Simulation summary

Formula  Symmetry  Case  Theory  Remark  Substitutional energy [eV]
NiAs-type AlAs  P63/mmc  Cl substituting for As, 1 in 18  SevenNet-0 (machine-learned potential)  -  -0.49
TaNb2CN2  P-6m2, No. 187  O_N (next to 3 Nb and 3 Ta), 1 of 16 replaced  DFT-PBEsol  -  -0.67
Ag3Cu2  R-3m, No. 166  Pt_Ag (next to 12 Ag), 1 of 21 replaced  r2SCAN+rVV10+SOC  doubtful: it includes the strain energy of another functional's geometry  -0.15
CrVO4-type thallium(III) phosphate  -  In_Tl, 1 of 6 replaced  SevenNet-l3i5 (machine-learned potential)  -  -2.47
Nb6FeSn2  P31m, No. 157  Cd_Sn, 1 of 6 replaced  BLYP  doubtful: it includes the strain energy of another functional's geometry  0.98
AuI (gold(I) iodide)  Cmcm, No. 63  S_I, 1 of 16 replaced  PBEsol+D3(BJ)  doubtful: it includes the strain energy of another functional's geometry  1.08
pyrite-type SiN2  -  Co_Si, 1 of 16 replaced  SevenNet-l3i5 (machine-learned potential)  -  3.30
BaSi2 (barium disilicide)  P6/mmm, No. 191  Rb_Ba, 1 of 12 replaced  OFR2  doubtful: it includes the strain energy of another functional's geometry  1.68
Y4CuSn8  Pmm2, No. 25  Hf_Y (site 3 of 4), 1 of 8 replaced  hybrid DFT (HSE06)  -  1.34
K2MnHgCl6  P-1  I substituting for Cl (site 2 of 3), 1 in 18  DFT-PBEsol  not the ground state  0.68
PdAl  P213  Ge substituting for Al, 1 in 16  DFT (LDA)  doubtful: it includes the strain energy of another functional's geometry  0.82
Sc2Nb3Ge3  Amm2, No. 38  As_Ge (site 2 of 4), 1 of 12 replaced  r2SCAN-L  doubtful: it includes the strain energy of another functional's geometry  -0.45
Mo2IrCo  P4/mmm, No. 123  Ni_Co, 1 of 8 replaced  r2SCAN+rVV10  -  -0.24
fluorite-type PtIn2  -  Cr_Pt, 1 of 8 replaced  DFT (r2SCAN)  -  2.75
Cd3HgSe2Te2  Cm, No. 8  S_Te (next to 2 Cd and 2 Hg), 1 of 8 replaced  MACE-MPA-0 (machine-learned potential)  -  -0.04
Ba2CdS3  Pnma  Sc substituting for Ba (10-fold site), 1 in 16  PET-OMat-S (machine-learned potential)  -  1.22